Calculated properties

| crystal | system | functional | remark | vertical photoionisation energy for electron release from charge state -1 [eV] |
|---|---|---|---|---|
| baddeleyite-type hafnium dioxide | rhodium at an interstitial site, net magnetization 1 μB (q = 0), 0 μB (q = -1) | DFT (r2SCAN) | one charge is never the lowest (negative U); such energies were too low in their lab check | 2.58 |